Computed values

1. H6 Na3 Rh1 (space group #62), CB electrons: r2SCAN with spin–orbit coupling max. power factor/τ (T = 300 K) 7.2 ×10¹⁰ W/(m K² s), max. power factor/τ (T = 600 K) 20 ×10¹⁰ W/(m K² s), max. power factor/τ (T = 900 K) 32 ×10¹⁰ W/(m K² s)
2. Bi2 O2 S3 Sr2 (space group #12), CB electrons: HSE06 with spin–orbit coupling max. power factor/τ (T = 300 K) 13 ×10¹⁰ W/(m K² s), max. power factor/τ (T = 600 K) 27 ×10¹⁰ W/(m K² s), max. power factor/τ (T = 900 K) 36 ×10¹⁰ W/(m K² s)